Simulation summary

Within r2SCAN+U, Fe4Ge3O12 [P1] is found to have a largest local moment of 3.87 μB, a Js of 0.00 T and an energy gain of the FM state over the most stable alternative spin configuration of -140 meV per magnetic atom. Zr3PtB3 [Cmmm] was studied in DFT (r2SCAN), where its ΔHf equals -1.0 eV/atom. Sr2Zn2TiN4 [P2_1/m] was studied in DFT (r2SCAN), where its theoretical density equals 5.10 g/cm3 and its cohesive energy equals 4.29 eV/atom. W2Si2O7 [C2/m] was studied in hybrid DFT (HSE06), where its largest local moment equals 0.94 μB and its Js equals 0.00 T. Within r2SCAN+rVV10, the (11-28) face of GdBrCl [P6_3mc] is found to have a specific surface energy of 0.5 J m-2. MnRuSb2 [P-3m1] was studied in r2SCAN+rVV10, where its largest local moment equals 3.78 μB, its Js equals 0.00 T, its absolute spin polarisation at the Fermi level equals 0.00 % and its energy gain of the FM state over the most stable alternative spin configuration equals -4.2 meV per magnetic atom. Within hybrid DFT (HSE06), ordered BeTe0.6Se0.4 [I-4m2] is found to have a theoretical minimum direct energy gap of 2.71 eV. Hg4PoTe3 [Cm] was studied in r2SCAN+rVV10, where its volume equals 34 Å³ per atom. The (3 1 -1) face of Na2OsVO6 [C2/m] was studied in DFT (r2SCAN) (remark: perhaps lowered by a distortion), where its specific surface energy equals 1.0 J m-2. Within r2SCAN+rVV10, KFeSe2 [C2/c] is found to have a largest local moment of 3.49 μB, a Js of 0.00 T and an energy gain of the FM state over the most stable alternative spin configuration of -374 meV per magnetic atom. CaCl2 [Fm-3m] was studied in DFT (r2SCAN), where its theoretical density equals 2.45 g/cm3, its ΔE vs. competing phases equals 44 meV per atom and its cohesive energy equals 4.25 eV/atom. Experiment gives CaCl2 (Pnnm) a cohesive energy of 296.2 kcal/mol (298 K). Experiment gives CaCl2 (hydrophilite, Pnnm) a density of 2.15 g/cm³. Within DFT (r2SCAN), Mg2InRuO6 [R3] is found to have an energy gain of the FM state over the most stable alternative spin configuration of -22 meV per magnetic atom. Y3Fe5O12 [Ia-3d] was studied in r2SCAN+U, where its largest local moment equals 3.98 μB, its Js equals 0.24 T and its energy gain of the FM state over the most stable alternative spin configuration equals -191 meV per magnetic atom. Experimentally, it has an ordered moment of 3.75 μB (garnet, for Fe, octahedral (a) site, polarized neutron diffraction) and a saturation magnetisation of 0.17 T (garnet). Within DFT (r2SCAN), Mg6As [C2/m] is found to have a ΔHf of -0.2 eV/atom. Ca6ZrSi4 [P-43m] was studied in hybrid DFT (HSE06), where its theoretical minimum direct energy gap equals 1.44 eV. Within DFT (r2SCAN), LiPaUO6 [Pbcn] is found to have a theoretical band-gap energy of 2.1 eV. Within r2SCAN+rVV10, Pt3CTe [P-1] is found to have a volume of 17 Å³ per atom. CaFe(CO3)2 [P-1] was studied in r2SCAN+U, where its theoretical density equals 3.27 g/cm3 and its ΔE vs. competing phases equals 1 meV per atom. Mn3CoGe2 [P-6m2] was studied in DFT (r2SCAN), where its magnetic moment per atom equals 0.0 μB/atom. Within r2SCAN+U, Ni2W2O9 [Cmc21] is found to have an energy gain of the lowest magnetic state found (collinear or noncollinear) over the trial's own order of 0.0 meV per magnetic atom, an energy gain of noncollinear order at fixed geometry of 0.0 meV per magnetic atom, an energy gain of noncollinear order over the lowest collinear state of 0.0 meV per magnetic atom, an E(lowest coplanar or collinear) − E(noncoplanar) of 0.0 meV per magnetic atom, an energy gain of the most stable spin configuration, collinear or otherwise, over ferromagnetic alignment of 87 meV per magnetic atom and a magnetisation with non-collinear order allowed of 0.00 T. BiVO3 [P2_1/c] was studied in r2SCAN+U, where its theoretical band-gap energy equals 1.1 eV. Within DFT (r2SCAN), Ga3O4 [C2/m] is found to have a magnetic moment per atom of 0.0 μB/atom. Ba2Fe3O7 [P-42_1m] was studied in hybrid DFT (HSE06), where its theoretical band-gap energy equals 1.0 eV. Within DFT (r2SCAN), Sc4AlN5 [Pmn21] is found to have a volume of 11 Å³ per atom.